Calculated properties

Formula	Case	Functional	Remark	Result
Al on Hf's site in a stack of monoclinic HfO2(001) between TiN(111) electrodes	3.1 Å from the electrode's outer plane at interface 1, in the monoclinic HfO2, at a site bonded to 6 O, 6.3×10¹³ per cm²	LAK	one site in one model; not checked against measurements	formation energy at the electrode's Fermi level (against fcc Al and hcp Hf) 1.00 eV
interstitial O in a stack of amorphous Al2O3 between Mo(110) electrodes	8.8 Å from the electrode's outer plane at interface 1, in the amorphous Al2O3, 8.9×10¹³ per cm²	DFT-r2SCAN	one site in one model; includes another atom's leaving its site; includes a wider rearrangement of the stack; a lone defect's would differ; only one void was searched; not checked against measurements	formation energy at the electrode's Fermi level (against O2 molecules) -4.17 eV
Ti on Zr's site in a stack of orthorhombic Hf0.5Zr0.5O2 between TiN(111) electrodes	2.8 Å from the electrode's outer plane at interface 1, at a site bonded to 6 O, 6.3×10¹³ per cm²	DFT-PBEsol	one site in one model; includes another atom's leaving its site; not checked against measurements	formation energy at the electrode's Fermi level (against hcp Ti and hcp Zr) 0.77 eV
Mo on Hf's site in a stack of monoclinic HfO2(010) between Mo(110) electrodes with 5.6 more O per nm²	7-fold O-coordinated site in m-HfO2, 3.2 Å from the electrode's outermost plane at interface 1, 9.4×10¹³ cm⁻²	LAK	one site in one model; not checked against measurements	formation energy at the electrode's Fermi level (against bcc Mo and hcp Hf) 5.13 eV
N_O substitutional defect in the TiN(001)/m-ZrO2(010)/TiN(001) heterostructure with 5.5 O/nm² in excess	mixed Ti/Zr site (1 Ti, 2 Zr), 0.7 Å from the electrode's outermost plane at interface 1, 9.2×10¹³ cm⁻²	DFT-PBEsol	one site in one model; the defect moves or rebonds away from this site; includes another atom's leaving its site; includes a wider rearrangement of the stack; not checked against measurements	formation energy at the electrode's Fermi level (against N2 molecules and O2 molecules) 2.82 eV
interstitial O in a stack of orthorhombic Hf0.5Zr0.5O2 between W(001) electrodes with 6.0 more O per nm²	1.9 angstrom from the electrode's outer atomic plane at interface no. 1, 7.5×10¹³ per square centimetre	LAK	one site in one model; the defect moves or rebonds away from this site; far spins add noise; not checked against measurements	formation energy at the electrode's Fermi level (against O2 molecules) -4.14 eV
TaN(001)/a-HfO2/TaN(001) stack with an interstitial H	interface 1, 7.7 Å from the electrode's outermost plane, within the amorphous HfO2, 8.0×10¹³ per cm²	DFT-HSE06	one site in one model; far spins add noise; only one void was searched; not checked against measurements	formation energy at the electrode's Fermi level (against H2 molecules) 0.39 eV